Computed values

Q: What does GGA-PBEsol give for LaYAl2O6 (Imm2) (uniaxial strain ∥ [001]: -4.5%)?
A: The lattice constant a is 5.321 Å, the lattice constant b is 7.608 Å, the lattice constant c is 5.071 Å, the density is 6.112 g/cm³, the mean distance to the nearest neighbour is 1.956 Å and the shortest distance from Al to its first shell of neighbours is 1.861 Å.